First-principles data

r²SCAN predicts that an In atom (neighbours O at 2.16, 2.17, 2.18, 2.18 and 2.24 Å; nearest metal Ga at 2.87 Å; 2.14 Å from the defect) at an O vacancy (charge +1; the missing O was bonded to 3 In and 1 Ga; nearest metals In at 1.5 Å, In at 2.1 Å, In at 2.4 Å, Ga at 2.8 Å and In at 3.6 Å) in amorphous phase of InGaZnO4 (270 K/ps quench) (remark: not checked against measurements; a learned potential made the glass; this method's Ga and In couplings were 30 to 70% too small in two measured radicals; the isotropic part lacks core polarization; this form is never the stable one in HSE06) has an isotropic ¹¹⁵In HFCC of 1982 MHz, a smallest-magnitude eigenvalue of the In-115 hyperfine matrix of 1915 MHz, a ¹¹⁵In A-tensor principal value (middle by absolute value) of 1922 MHz and an A_max(¹¹⁵In) (hyperfine principal value of largest magnitude) of 2109 MHz.
r²SCAN predicts that an In atom (neighbours O at 2.10, 2.11, 2.14, 2.17, 2.21 and 2.34 Å; nearest metal Zn at 3.12 Å; 2.91 Å from the defect) at interstitial H (charge 0; as H on metal; nearest metals Zn at 1.8 Å, Zn at 1.9 Å, Zn at 2.4 Å, In at 2.6 Å and In at 2.9 Å) in a-InZnO (In:Zn = 2:1) (remark: a learned potential made the glass; the structure isn't a minimum in HSE06; this method's Ga and In couplings were 30 to 70% too small in two measured radicals; the isotropic part lacks core polarization; this form is never the stable one in HSE06) has an isotropic ¹¹⁵In HFCC of -39.5 MHz, a smallest-magnitude eigenvalue of the In-115 hyperfine matrix of -38.4 MHz, a ¹¹⁵In A-tensor principal value (middle by absolute value) of -39.0 MHz and an A_max(¹¹⁵In) (hyperfine principal value of largest magnitude) of -41.0 MHz.